DFT results

- oxygen vacancy with incorporated nitrogen near the interface between amorphous HfO2 and the amorphous In3GaZn2O8 beneath it, 0.1 Å into the a-HfO2 from interface 1: HSE06 (remark: one site in one model; includes a wider rearrangement of the stack; this method missed its lab check) transition level above valence band of amorphous In3GaZn2O8 (+5/+4) 1.52 eV, transition level above valence band of amorphous In3GaZn2O8 (+5/+1) 1.58 eV